According to DFT (PBEsol), the band of the C-C stretch of CH bonded to two C and Hf (mixed with the bend of CH bonded to two C and Hf; the higher in wavenumber of 2 such; 4 modes per cell) at the reacting site before the step O-Hf(C5H5)2Cl* + H2O → O-Hf(C5H5)2(OH)* + HCl (earlier: HfCp2Cl2 binds at O-H and loses Cl as HCl) on SiO₂(101) (α-cristobalite, 4.9 single silanols/nm²) (cell covering 1.6 square nanometres) (remark: such values missed their lab check in r2SCAN+rVV10) has a mean harmonic wavenumber weighted by IR intensity of 1378 cm⁻¹.